First-principles data

1. InGeSb2 in R-3m, rhombohedral: AM05 density of states within about 0.2 eV of the Fermi energy 0.509 states/eV per atom, mean Fermi velocity ⟨v_F⟩ 9.926 10⁵ m/s
2. Zr6C2N in P-31m, trigonal: PBEsol density of states within about 0.2 eV of the Fermi energy 0.915 states/eV per atom
3. Si5CGe4 in R3m, rhombohedral, ε_[0001] = -1%, uniaxial: r2SCAN+SOC density of states within about 0.2 eV of the Fermi energy 0.050 states/eV per atom
4. GaAlBi2 in R3m, rhombohedral: WC density of states within about 0.2 eV of the Fermi energy 0.062 states/eV per atom